Calculated properties

* A-type lanthanum oxide, complex formed by an Al atom occupying a La lattice site and an Y atom occupying a La lattice site, charge -1, spin 1/2, about Cs symmetry, nucleus: La with 7 O at 2.37 to 2.82 Å, 5.21 Å from the atom with the most spin: r2SCAN on HSE06 geometries (remark: the isotropic part lacks core polarization) A_iso(¹³⁹La) -7.86 MHz, anisotropic ¹³⁹La hyperfine coupling constant b (A∥ = a + 2b) 3.81 MHz